Calculated properties

With DFT-r2SCAN, we obtain for Li8Ce7Ge10 in Cmmm an energy of formation of -0.73 eV per atom. Calculations on tetragonal Sc₂AuGa₂ in No. 127 with DFT-r2SCAN yield an energy of formation of -0.76 eV per atom. With DFT-r2SCAN, we obtain for tetragonal AuInF₆ in No. 92 an energy of formation of -1.98 eV per atom. Calculations on tetragonal La₂RuPd₃As₄ in No. 115 with DFT-r2SCAN yield an energy of formation of -0.92 eV per atom. Calculations on CaPd3Pt2 in P6/mmm with DFT-r2SCAN yield an energy of formation of -0.42 eV per atom. With DFT-r2SCAN, we obtain for orthorhombic LaRhIr in No. 74 an energy of formation of -0.76 eV per atom. With DFT-r2SCAN, we obtain for tetragonal V₂FeAl in No. 139 an energy of formation of -0.21 eV per atom. Calculations on BaY(BO3)2 in C2/c with DFT-r2SCAN yield an energy of formation of -2.94 eV per atom. With DFT-r2SCAN, we obtain for trigonal La₃Cu₂Ag in No. 164 an energy of formation of -0.15 eV per atom. With DFT-r2SCAN, we obtain for Zr5FeRh2 in Pbam an energy of formation of -0.37 eV per atom. Calculations on C7H6FNO4 in C2/c with r²SCAN+rVV10 yield an energy of formation of -0.65 eV per atom. With DFT-r2SCAN, we obtain for LaMgNi2 in P63/mmc an energy of formation of -0.17 eV per atom. With DFT-r2SCAN, we obtain for BaAg7Al5 in Imm2 an energy of formation of -0.14 eV per atom. With DFT-r2SCAN, we obtain for PdTe in Imm2 an energy of formation of -0.29 eV per atom. As measured, PdTe (P63/mmc) has a formation enthalpy of -0.195 eV/atom (298 K). With DFT-r2SCAN, we obtain for tetragonal ScTa₂Ga₄ in No. 139 an energy of formation of -0.42 eV per atom. With r²SCAN+rVV10, we obtain for tetragonal Ba₇Bi₂SbO₂ in No. 139 an energy of formation of -1.75 eV per atom. Calculations on monoclinic KMnAlO₄ in No. 10 with r²SCAN+U yield an energy of formation of -2.48 eV per atom. Calculations on rhombohedral Li₃SmTe₃ in No. 148 with r²SCAN+rVV10 yield an energy of formation of -1.35 eV per atom. With r²SCAN+U, we obtain for monoclinic MnFeO₄ in No. 13 an energy of formation of -1.50 eV per atom. Calculations on orthorhombic Ag₂AuBi in No. 63 with DFT-r2SCAN yield an energy of formation of 0.07 eV per atom. Calculations on rhombohedral Y₈GeP₃Te₃ in No. 166 with r²SCAN+rVV10 yield an energy of formation of -1.57 eV per atom. With r²SCAN+U+rVV10, we obtain for trigonal Cs₃TlMn₂Cl₉ in No. 164 an energy of formation of -1.82 eV per atom. With r²SCAN+rVV10, we obtain for Na2LaCeSe4 in P2/m an energy of formation of -1.98 eV per atom. With DFT-r2SCAN, we obtain for monoclinic Ag₂CuP₄O₁₂ in No. 15 an energy of formation of -1.83 eV per atom. With DFT-r2SCAN, we obtain for trigonal Ce₆MnSi₂S₁₄ in No. 143 an energy of formation of -1.93 eV per atom. With DFT-r2SCAN, we obtain for cubic NbNi₄Ag in No. 216 an energy of formation of -0.12 eV per atom. Calculations on trigonal NaTlCdCl₆ in No. 163 with r²SCAN+rVV10 yield an energy of formation of -1.38 eV per atom. With DFT-r2SCAN, we obtain for monoclinic ScAg₂Zn₂ in No. 8 an energy of formation of -0.19 eV per atom. With r²SCAN+U, we obtain for orthorhombic KLuNiO₃ in No. 63 an energy of formation of -2.29 eV per atom. With DFT-r2SCAN, we obtain for orthorhombic SrIrAl₄ in No. 63 an energy of formation of -0.53 eV per atom. With DFT-r2SCAN, we obtain for Ca2Ni12Ge7 in P-6 an energy of formation of -0.39 eV per atom. With DFT-r2SCAN, we obtain for KCe2PaO6(O2) in P2/m an energy of formation of -3.19 eV per atom.